Simulation summary

Task: estimate the transition-state theory on r²SCAN+rVV10 result for one NH3 molecule in borosilicate glass with four B to 15 Si (modelled as Si30B8O72) (at one cell's bottleneck, in a ring of 7 Si, 1 B and 8 O atoms, centred 2.19 Å from the nearest atom of the undisturbed glass, closest contact H to O 2.04 Å) (remark: not checked against measurements; the glass is a bond-switching model; a lower path may be missing; uncertain by an order of magnitude or more; a real film may be far more permeable).
Answer: log10 of the permeability in mol/(m s Pa) (that cell's, dilute gas, 200 °C) -25.9, log10 of the permeability in mol/(m s Pa) (that cell's, dilute gas, 400 °C) -22.9 and log10 of the permeability in mol/(m s Pa) (that cell's, dilute gas, 900 °C) -19.7

Q: What does transition-state theory on r²SCAN+rVV10 give for one triplet O2 molecule in Si$_{28}$B$_{6}$P$_{4}$O$_{75}$ glass (a borophosphosilicate with Si, B and P in the atomic proportions 14:3:2) (at one cell's bottleneck, in a ring of 5 Si, 3 B, 2 P and 10 O atoms, centred 2.05 Å from the nearest atom of the undisturbed glass, closest contact O to B 2.48 Å) (remark: not checked against measurements; the glass is a bond-switching model; the search can miss sites where the gas takes an electron or reacts; uncertain by an order of magnitude or more; a real film may be far more permeable)?
A: The log10 of the permeability in mol/(m s Pa) (that cell's, dilute gas, 25 °C) is -27.6, the log10 of the permeability in mol/(m s Pa) (that cell's, dilute gas, 200 °C) is -22.9, the log10 of the permeability in mol/(m s Pa) (that cell's, dilute gas, 400 °C) is -20.4 and the log10 of the permeability in mol/(m s Pa) (that cell's, dilute gas, 900 °C) is -17.9.